Compound; System; Functional; Remark; Result
o-phase Hf₀.₅Zr₀.₅O₂ with W(001) top and bottom electrodes; "O atom (bonded to 1 Hf at 1.98 Å and 1 Zr at 1.99 Å with an angle of 153°; 2.8 Å from the defect's centre; 4.2 Å into the orthorhombic Hf0.5Zr0.5O2 from the electrode's outer plane that the polarization points away from) at N on O's site (1.8 Å into the orthorhombic Hf0.5Zr0.5O2 from the electrode's outer plane that the polarization points away from) in a stack"; LAK ΔSCF on r²SCAN geometries; "atoms' shifts narrowly missed their lab check; one small model of the interface"; core-level O 1s binding-energy shift (relative to the same atom without the defect) 0.35 eV
bare monoclinic HfO2(-111); "band of the rock of CH3 bonded to Si (the 3rd highest in wavenumber of 3 such; one mode per cell) at the reacting site after the step SiMe3(NMe2) → SiMe3* + NMe2*, 1.3 nm² cell"; r²SCAN+rVV10; "such values missed their lab check in r2SCAN+rVV10; the product may have lower forms"; "harmonic wavenumber 656 cm-1; harmonic wavenumber with D in place of H 494 cm-1"
TiN(001)/a-SiO₂/TiN(001) stack with 1.7 extra O atoms per nm²; "Si atom (bonded to 4 O at 1.58 to 1.69 Å; bonded to the added O; 2.8 Å into the amorphous SiO2 from the electrode's outer plane) at interstitial O (1.8 Å into the amorphous SiO2 from the electrode's outer plane) in a stack"; r²SCAN ΔSCF; "atoms' shifts narrowly missed their lab check; one small model of the interface; the oxide's binding energies are probably too high"; core-level Si 2p binding energy (from the Fermi level, calibrated to one measured line) 103.09 eV
otherwise H-covered Ge(001)-2×1, with its top layer of Si; "band of the bend of SiH bonded to Cl and two Ge (mixed with the wag of SiH2 bonded to two Ge; the lower in wavenumber of 2 such; one mode per cell) at the reacting site before the step Cl* + H* → HCl(g) (with both atoms from the first of two neighbouring top atoms that aren't dimerised (SiH-Cl and SiH-H); each site atom also has an outer H), 2.6 nm² cell"; r²SCAN+rVV10; not checked against measurements; infrared intensity (per cell, field normal to the surface) 0.0 km/mol